Computed values

DFT-r2SCAN predicts that the (110) surface of MgZrN2 (space group I41/amd) (14.1 Å film) has a CBM depth below vacuum of 2.77 eV.